First-principles data

crystal	space group	method	theoretical energy gap [eV]
Na4CuI5	Immm, orthorhombic	DFT (LDA)	1.44